Computed values

rutile titanium dioxide (space group No. 136), Ru_{Ti}, net spin 1 μB at charge +3 and 2 μB at charge +2 / DD-r2SCAN (remark: depends on the cell's size; from an extrapolated curve; such values missed their lab check) / Franck–Condon relaxation energy in charge state +3 after a vertical transition from charge state +2: 0.67 eV / Huang–Rhys factor on the q = +3 potential energy surface, starting from the q = +2 structure: 15
bare (0001) surface of α-quartz SiO2, capped by siloxane (Si–O–Si) bridges, etch step (*O)3SiF + HCl(g) → (*O)2SiClF + *OH (HCl breaking the Si-O back bond; once the site has reacted with 1 HF), 1.44 nm² cell / HSE06-D3(BJ)//r2SCAN+rVV10 (remark: one edge is a state of the slab's back) / theoretical initial thin-slab band gap including surface states: 7.43 eV / slab HOMO energy vs. vacuum before the reaction step: -9.56 eV / slab conduction band minimum (CBM) including surface states, relative to vacuum, before reaction: -2.13 eV / theoretical band gap of the thin slab at the transition state, including surface states: 6.17 eV / theoretical thin-slab band gap including surface states with the products adsorbed: 7.08 eV
conversion of adsorbed HCHO to adsorbed CH2 plus adsorbed oxygen on Ru(0001) covered beforehand by 0.6 p-cymene per nm², 1.59 nm² cell, cymene: p-cymene / rev-vdW-DF2 (remark: this method missed its lab check on clean surfaces' barriers; any barrier to entering the layer is left out) / transition-state level on the energy profile, with the gas-phase reactant as zero: -0.52 eV
interstitial H in the subsurface region of the Si-terminated MnP-type RhSi(011) surface, axes b < a < c, the most weakly bound atom of an adsorbed layer of 10.1 H atoms/nm² (8 per cell), with the others left on the surface, most stable site up to 2.15 Å deep / r2SCAN+rVV10 on rescaled rev-vdW-DF2 geometries (remark: the same calculation in rev-vdW-DF2 missed its lab check on pure metals) / energy difference ΔE with respect to H at the surface adsorption site: 0.98 eV
ZB indium phosphide, As_{In}, charge +1, spin 1/2, about Td symmetry, nucleus: In with 4 P at 2.56 to 2.57 Å, 6.5 Å from the atom with the most spin, mean of 12 alike / HSE06 (remark: the isotropic part lacks core polarization) / smallest-magnitude principal component of the indium-115 hyperfine interaction: 15.2 MHz / intermediate-magnitude principal value of the ¹¹⁵In hyperfine tensor: 15.2 MHz / largest-magnitude principal value of the ¹¹⁵In hyperfine tensor: 18.2 MHz
V_O defect in the interface region of HfO2 on GaAs(110), 3.2 Å into the amorphous HfO2 from interface 1, the upper (110) face of GaAs against HfO2, at a site bonded to 4 Hf, Fermi level at the VBM of GaAs, against O2 molecules / HISS (remark: one site in one model; a lower structure may be missing; not checked against measurements) / E^f (q = +2): 5.57 eV
H at the Σ7 (111) twist grain boundary in fcc Cu, interstitial, 0.86 solute atoms per nm² / r2SCAN + Landauer transport (remark: this method missed its lab check on pure metals' clean boundaries; the solute changed the boundary's structure; may not be converged) / additional specific resistance due to the solute: 0.005 fΩ m² / resistance–area product (RA): 0.108 fΩ m² / average reflection probability R: 10.8 % / Landauer G/A: 0.9962 ×10¹⁵ S/m²
amorphous In-Ga-Zn-O (In:Ga:Zn = 2:3:1), In atom (bonded to 6 O; 3.94 Å from the defect) at an O vacancy with one H 4.2 Å away (charge -1; as H on metal; the missing O was bonded to 2 In and 2 Ga; the metals nearest to the vacant site are In at 1.6 Å, Zn at 1.8 Å, Ga at 1.9 Å, Ga at 3.1 Å and Ga at 3.6 Å) / r2SCAN (remark: such values missed their lab check, which had only other elements; a learned potential made the glass; it may ionize in a larger cell; metals trap two of the electrons, and in HSE06 such forms are almost never as stable as charge +1) / indium-115 quadrupolar coupling C_Q: 215 MHz / electric-field-gradient (EFG) asymmetry η: 0.83
tantalum nitride (TaN) (space group No. 225), suspended (100)-oriented film, 1.76 nm in thickness,, 8 atomic layers, 300 K, current along [011] / PBEsol + non-self-consistent spin-orbit coupling on rescaled r2SCAN geometries (remark: not checked against measurements) / conductance per unit width in the ballistic limit: 26.5 G₀/nm / ballistic conductance per unit cross-sectional area: 1.17 ×10¹⁵ S/m² / area-normalized ballistic conductance relative to bulk: 0.745 / electrical conductivity normalized to the bulk value for the same constant relaxation time: 0.609
ZnSe (space group F-43m), in shear on (111) along [1-10], other stresses relaxed / PBEsol (remark: not checked against measurements) / shear strain (engineering) at peak stress: 38.5 %
gallium zinc oxide (amorphous, 1 Ga per 1 Zn), Ga atom (with a share of the trapped electrons; neighbours O at 1.91, 1.92 and 1.99 Å; nearest metal Zn at 2.53 Å; 1.58 Å from the defect) at an O vacancy with one H 2.5 Å away (charge -1; as H on metal; the missing O was bonded to 1 Ga and 2 Zn; the metals nearest to the vacant site are Ga at 1.6 Å, Zn at 1.7 Å, Zn at 2.2 Å, Ga at 2.9 Å and Ga at 3.3 Å) / r2SCAN ΔSCF (remark: not checked against measurements; a learned potential made the glass; metals trap two of the electrons; without the cell's charged background, about 0.2 eV higher per unit of positive charge) / Ga 2p core-level shift (CLS) from the mean Ga binding energy in the pristine film: -0.38 eV
gaseous RuCp, name: (cyclopentadienyl)ruthenium / G0W0@ωB97X-D3(BJ)//ωB97X-D3(BJ) (remark: not checked against measurements) / binding energy of the occupied level numbered 13 from the HOMO, degenerate sets counted once: 17.4 eV / binding energy of the occupied level numbered 14 from the HOMO, degenerate sets counted once: 17.8 eV / binding energy of the occupied level numbered 15 from the HOMO, degenerate sets counted once: 22.3 eV / binding energy of the occupied level numbered 16 from the HOMO, degenerate sets counted once: 26.5 eV